| crystal | space group | system | method | remark | isotropic hyperfine coupling constant of ¹⁷⁷Hf [MHz] | ¹⁷⁷Hf anisotropic hyperfine parameter b (A∥ = a + 2b) [MHz] |
|---|---|---|---|---|---|---|
| monoclinic HfO2 | P21/c | defect pair of a substitutional La impurity at the Hf site and a missing O atom (La_{Hf}–v_{O}), charge +2, spin 1/2, on the O site with 3 Hf at a mean 2.08 Å, about C1 symmetry, nucleus: Hf with 7 O at 2.04 to 2.21 Å, 2.19 Å from the atom with the most spin | DD-PBE0 on HSE06 geometries | the isotropic part lacks core polarization | -13.8 | -0.69 |